DFT results

Within DFT-r2SCAN, monoclinic Y2Rh3Si5 (C2/c, no. 15) is found to have an Y 4d orbital occupancy per atom of 2.2, an occupied Y 4d band centre relative to EF of -3.04 eV, a Rh 4d orbital occupancy per atom of 8.4, an occupied Rh 4d band centre relative to EF of -3.62 eV, a Si 3p orbital occupancy per atom of 2.8 and an occupied Si 3p band centre relative to EF of -4.15 eV. TaGe2 (P4/nmm) was studied in DFT-r2SCAN, where its Ta 5d orbital occupancy per atom equals 4.1, its occupied Ta 5d band centre relative to EF equals -2.23 eV, its Ge 4s orbital occupancy per atom equals 1.3, its occupied Ge 4s band centre relative to EF equals -8.54 eV, its Ge 4p orbital occupancy per atom equals 2.8 and its occupied Ge 4p band centre relative to EF equals -3.36 eV. Within r2SCAN+rVV10, LaZnSb (P3m1) is found to have a La 5d orbital occupancy per atom of 2.5, an occupied La 5d band centre relative to EF of -2.56 eV, a La 4f orbital occupancy per atom of 0.2, an occupied La 4f band centre relative to EF of -2.05 eV, a Zn 3d orbital occupancy per atom of 9.9 and an occupied Zn 3d band centre relative to EF of -8.09 eV. Ni2Rh6Pd (C2/m) was studied in DFT-r2SCAN, where its Ni 3d orbital occupancy per atom equals 8.7, its occupied Ni 3d band centre relative to EF equals -2.11 eV, its Rh 4d orbital occupancy per atom equals 8.2, its occupied Rh 4d band centre relative to EF equals -2.99 eV, its Pd 4d orbital occupancy per atom equals 9.2 and its occupied Pd 4d band centre relative to EF equals -3.44 eV. Within DFT-r2SCAN, UB4 (P4/mbm) is found to have a U 6d orbital occupancy per atom of 2.3, an occupied U 6d band centre relative to EF of -4.52 eV, a U 5f orbital occupancy per atom of 3.0, an occupied U 5f band centre relative to EF of -0.82 eV, a B 2p orbital occupancy per atom of 2.3 and an occupied B 2p band centre relative to EF of -5.25 eV. monoclinic K6Br2Cl3F (C2/m, no. 12) was studied in r2SCAN+rVV10, where its F 2p orbital occupancy per atom equals 5.8 and its centroid of the occupied F 2p PDOS (E_VBM = 0) equals -1.14 eV. Ti2CuGe2 (C2/m) was studied in DFT-r2SCAN, where its Ti 3d orbital occupancy per atom equals 3.0, its occupied Ti 3d band centre relative to EF equals -1.70 eV, its Cu 3d orbital occupancy per atom equals 9.7, its occupied Cu 3d band centre relative to EF equals -4.05 eV, its Ge 4s orbital occupancy per atom equals 1.4 and its occupied Ge 4s band centre relative to EF equals -9.52 eV. CsCl-type YAg was studied in DFT-r2SCAN, where its Y 4d orbital occupancy per atom equals 2.1, its occupied Y 4d band centre relative to EF equals -1.90 eV, its Ag 4d orbital occupancy per atom equals 9.7 and its occupied Ag 4d band centre relative to EF equals -5.22 eV. rhombohedral RaPtH6 (R-3m, no. 166) was studied in DFT-r2SCAN, where its Pt 5d orbital occupancy per atom equals 8.8, its centroid of the occupied Pt 5d PDOS (E_VBM = 0) equals -2.33 eV, its H 1s orbital occupancy per atom equals 1.3 and its centroid of the occupied H 1s PDOS (E_VBM = 0) equals -1.99 eV. tetragonal C16H20Fe4MoN4O20 (I-42m, no. 121) was studied in r2SCAN+rVV10, where its N 2p orbital occupancy per atom equals 3.7, its centroid of the occupied N 2p PDOS (E_VBM = 0) equals -6.50 eV, its H 1s orbital occupancy per atom equals 0.6, its centroid of the occupied H 1s PDOS (E_VBM = 0) equals -7.11 eV, its Fe 3d orbital occupancy per atom equals 5.9 and its centroid of the occupied Fe 3d PDOS (E_VBM = 0) equals -4.44 eV. Within r2SCAN+rVV10, monoclinic Ra2Cd2P3 (C2/m, no. 12) is found to have a Cd 4d orbital occupancy per atom of 10, a centroid of the occupied Cd 4d PDOS (E_VBM = 0) of -9.05 eV, a P 3p orbital occupancy per atom of 4.7 and a centroid of the occupied P 3p PDOS (E_VBM = 0) of -2.37 eV. Within r2SCAN+rVV10, tetragonal Bi4O4ICl3 (P4mm, no. 99) is found to have a Bi 6s orbital occupancy per atom of 1.8, a centroid of the occupied Bi 6s PDOS (E_VBM = 0) of -9.16 eV, a Bi 6p orbital occupancy per atom of 1.4, a centroid of the occupied Bi 6p PDOS (E_VBM = 0) of -4.22 eV, an O 2p orbital occupancy per atom of 5.0 and a centroid of the occupied O 2p PDOS (E_VBM = 0) of -3.51 eV.